DFT results

formula  space group  case  method  remark  result
In2Al2P3Sb  #160  -  r²SCAN  -  lowest zone-center optical phonon frequency (negative if imaginary) 44.85 cm^-1
Al5P2As3  #119  -2% (110) biaxial strain  r²SCAN  -  lowest zone-center optical phonon frequency (negative if imaginary) 81.43 cm^-1; ε∞ (isotropic average) 7.819; zero-frequency electronic refractive index (directional average) 2.796
WOF4  I4  -  rVV10  -  lowest zone-center optical phonon frequency (negative if imaginary) 102.0 cm^-1
B7N4P3  #119  -  PET-OMAD-S (machine-learned potential)  -  lowest zone-center optical phonon frequency (negative if imaginary) 188.9 cm^-1; directionally averaged lattice thermal conductivity κL at 300 K 117.4 W m-1 K-1; κ_lat ⊥ c at 300 K 142.4 W m-1 K-1; average κL at 300 K (isotopically pure) 128.2 W m-1 K-1
Be2MgHgSe4  #82  -  r²SCAN  -  lowest zone-center optical phonon frequency (negative if imaginary) 56.67 cm^-1; ε∞ (isotropic average) 6.356; zero-frequency electronic refractive index (directional average) 2.521; Δn (ne − no) -0.130
ZnTe (zinc telluride)  #181  biaxially strained by +2.4% in the (11-20) plane, cell otherwise fixed  WC  -  lowest zone-center optical phonon frequency (negative if imaginary) 36.57 cm^-1
Zr4P2Se3S  #6  -2.25% [100] uniaxial strain, lateral dimensions fixed  r²SCAN+D3(BJ)  -  lowest zone-center optical phonon frequency (negative if imaginary) 91.91 cm^-1
MgCrO2  P4/mmm  -  MACE-MPA-0 (machine-learned potential)  not the ground state  lowest zone-center optical phonon frequency (negative if imaginary) 177.4 cm^-1
Sc3YAl2N6  #164  -  PBEsol  -  lowest zone-center optical phonon frequency (negative if imaginary) 96.25 cm^-1
Ga3NSb2  I-4m2  on the lattice of In3NSb2  r²SCAN  -  lowest zone-center optical phonon frequency (negative if imaginary) -194.3 cm^-1
Sc2PSb  #123  -  HSE06  -  lowest zone-center optical phonon frequency (negative if imaginary) 90.52 cm^-1
MgCdPbZnSe4  #82  +1% uniaxial strain parallel to [110]  PBEsol  -  lowest zone-center optical phonon frequency (negative if imaginary) 38.44 cm^-1; ε∞ (isotropic average) 7.200; zero-frequency electronic refractive index (directional average) 2.683